Simulation summary

Within HSE, thiospinel CoRh2S4 is found to have a calculated E_g (direct) of 1.56 eV. The (10-11) surface of Ti11B24As (R-3m) was studied in r²SCAN, where its work function Φ equals 4.38 eV. SrNb2O4 (No. 57) was studied in HSE, where its average volume per atom equals 13.2 Å³/atom. AgCuCdGeSe4 (No. 82) was studied in r²SCAN+rVV10, where its modulus of rigidity equals 18 GPa and its Young's modulus E equals 49 GPa. Within r²SCAN, the Co(i) defect in wurtzite indium phosphide is found to have a binding energy of an extra cobalt atom to the host lattice of -2.35 eV, a volume occupied by a single inserted Co atom of 6.6 Å³ and a difference in total cell magnetic moment (with minus without one interstitial Co atom) of 1 μ_B. Pd3S (No. 63) was studied in r²SCAN+rVV10, where its average volume per atom equals 15.5 Å³/atom. Within r²SCAN+rVV10, AuV2Se4 (No. 8) is found to have a formation energy of -0.63 eV per atom. Fe5Ge(01-11) surface (No. 164) was studied in r²SCAN, where its work function Φ equals 3.97 eV. Within an optimally tuned hybrid (PBE-based), CaV2O6 (C2/m) is found to have a calculated smallest vertical gap minus fundamental gap at the optimally tuned hybrid level of 0.02 eV, a tuned amount of Fock exchange in the short range of 22.3 % and a spread of the WF selected for tuning of 1.07 Å². Within r²SCAN, Ti2TcCo(111) surface (No. 225) is found to have an E_surf of 2.88 J/m². Within r²SCAN+rVV10, AgIn2AsTe2 (No. 119) is found to have a B_0 of 49 GPa. Within r²SCAN, for its lowest face, YBiGeO5 (Pbca) is found to have a surface formation energy per unit area of 0.97 J/m² and a surface IP of 5.76 eV. Ti2CuIn (No. 123) was studied in r²SCAN+rVV10, where its modulus of rigidity equals 66 GPa and its Young's modulus E equals 166 GPa. Within r²SCAN+rVV10, AgCd2GaSe4 (No. 121) is found to have a modulus of rigidity of 16 GPa and a Young's modulus E of 43 GPa. SrZrSe3 (Pnma) was studied in r²SCAN, where its B_0 equals 49 GPa. Ti5Sb3(10-12) surface (No. 193) was studied in r²SCAN, where its E_surf equals 1.01 J/m².